Within HSE06 with spin-orbit coupling, (NO2)SbF6 (Cmmm) is found to have a spin splitting at the conduction edge in HSE06 of 0.000 meV, a band gap with spin-orbit coupling in HSE06 of 5.76 eV, a spin splitting at the valence edge in HSE06 of 0.000 meV, a linear coefficient of the valence edge's spin splitting in HSE06 of 0.00 eV Å, a linear coefficient of the conduction edge's spin splitting in HSE06 of 0.00 eV Å and an excess of the least direct gap over the band gap with spin-orbit coupling in HSE06 of 0.06 eV. LuAgMgTe3 (P63mc) was studied in hybrid DFT (HSE06), where its calculated band gap equals 2.0 eV.